DFT results

## hexagonal Sn₂V (0001) in No. 180, 4.9 Å thick film
PBEsol+DMFT results
largest screened d-shell local moment in the paramagnetic phase: 3.181 Bohr magnetons
highest instantaneous on-site magnetic moment of the d electrons: 3.424 Bohr magnetons

## K2MnGeF6 in R-3, (10-10) surface, 7.0 Å film
PBEsol+U results
magnetic moment per atom: 0.50 μB per atom

## rocksalt ScS in No. 225
DFT-LDA results
DOS within ~0.4 eV of E_F: 0.502 states/eV per atom

## orthorhombic CuPd₂La₂ (100) in No. 71, 4.5 Å thick film
DFT (PBEsol) results
mean nearest-neighbor separation: 2.639 Å
extent of the slab's atomic coordinates along the surface normal: 2.910 Å
minimum distance between any two atoms: 2.486 Å